Simulation summary

r2SCAN meta-GGA predicts that HfTi2VO8 (space group P2) (remark: doubtful) has a density of states within about 0.4 eV of the Fermi level of 0.224 states/eV per atom and a spin polarisation near the Fermi level of 99.62 %.
r2SCAN+D3(BJ) gives the Cl_Se defect (site 1 of 3) in NbMoSe3Te (space group P3m1) (1 in 12) (remark: doubtful: the cells may differ in a second way, such as a distortion that only some of them made, so their differences needn't come from the stated change) a substitution energy of 0.39 eV.
DFT (PBE) predicts that the Ge_Ga defect in chalcopyrite AgGaS2 (1 in 8) has a substitution energy of 1.69 eV.
r2SCAN meta-GGA predicts that the neutral V_Ga defect in InGa2Sb3 (space group I-4m2) (30-atom cell, from the pure elements) (remark: doubtful: it includes the strain energy of another functional's geometry) has a defect formation energy of 2.45 eV.